{"formula": "organosilicate glass (SiCOH) with two methyl groups to three Si (modelled as Si27C18O45H54)", "case": "reaction Si-O + NH3 → Si-NH2 + H-O of one molecule with one Si-O bond, at one 1.61 Å bond picked as typical, with the attacked Si bonded to 4 O, and the leaving O to 2 Si at an angle of 139° to the bond, with the molecule beside it, before it reacts", "xc": "r2SCAN+rVV10", "remark": "the glass is a bond-switching model", "distance between the attacked Si and the leaving O [Å]": 1.61, "Si–N_mol distance at the attacked Si [Å]": 4.08, "d(N_molecule–H_transferred) [Å]": 1.02, "interatomic distance between the departing O and the migrating H [Å]": 4.12}
{"formula": "SiO2 in non-crystalline form", "case": "reaction Si-O + HF → Si-F + H-O of one molecule with one Si-O bond, in the reactant complex for cleavage of one typical Si–O bond (length 1.62 Å, Si–O–Si angle 128°, Si center bound to 4 O, departing O to 2 Si)", "xc": "r2SCAN+rVV10", "remark": "a learned potential made the glass", "distance between the attacked Si and the leaving O [Å]": 1.64, "Si–F_mol distance at the attacked Si [Å]": 3.39, "d(F_molecule–H_transferred) [Å]": 0.94, "interatomic distance between the departing O and the migrating H [Å]": 1.83}